DFT results

SnSi5C2 (Amm2)
functional: GFN1-xTB (tight binding)
remark: doubtful: it relaxed to a cell whose proportions differ from the given one's by over 8%
V/N: 15.9 Å3/atom

ScCu4Cd (F-43m), +1.2% equibiaxial strain in (110)
functional: r²SCAN+SOC
V/N: 14.5 Å3/atom